With HSE06 on r2SCAN geometries, we obtain for an O atom (bonded to 2 In and 2 Ga; 3.84 Å from the defect) at interstitial H (charge -1; as a hydroxyl; nearest metals Zn at 2.6 Å, Zn at 2.7 Å, In at 2.7 Å, In at 2.9 Å and Zn at 3.4 Å) in amorphous form of InGaZnO4 (remark: such values missed their lab check; a learned potential made the glass; it may ionize in a larger cell; metals trap two of the electrons, and in HSE06 such forms are almost never as stable as charge +1) a quadrupole coupling C_Q of ¹⁷O of 2.87 MHz.